First-principles data

Calculations on TiRhAl6 (P4/mmm) with PET-OMAD-S (machine-learned potential) yield a formation energy from the elements of -0.4 eV per atom.
Calculations on AlB2-type YSi₂ (ε_[0001] = -0.8%, uniaxial) with HSE06 hybrid DFT yield a lowest zone-centre optic mode frequency (negative when imaginary) of 129.7 cm⁻¹.
With PBEsol+D3, we obtain for MgBeGe₂As₂P₂ (No. 5) an electron effective mass of 0.20 m0.
Calculations on Ba₂AuP (No. 160) with MS2 yield an electron effective mass of 0.42 m0.
With PET-OMAD-S (machine-learned potential), we obtain for ordered Li₃Sb₀.₅As₀.₅ (No. 129) (superlattice, 2/2 stacking) an incompressibility of 35 GPa.
Calculations on Sn2GeS2Se4 (P3m1) with optB88-vdW yield a lowest zone-centre optic mode frequency (negative when imaginary) of 18.55 cm⁻¹.
Calculations on GeSb₄Se₇ (No. 164) (+1.5% shear, axes [11̄00] and [0001]) with DFT-LDA yield an E_strained − E_unstrained of 0.722 meV per atom and a shear component of the stress tensor of 0.640 GPa.
With HSE06 hybrid DFT, we obtain for WMnO₄ (No. 65) a highest spin moment of any atom of 4.311 Bohr magnetons. In the lab, WMnO4 (P2/c) shows an ordered moment of 4.42 μB (for Mn).